Simulation summary

[GFN1-xTB (tight binding)] ordered In0.5Al0.25Ga0.25P0.75As0.25 (No. 6): energy of mixing from In2Ga2P3As and In2Al2P3As in the R3m structure = -19.32 meV/atom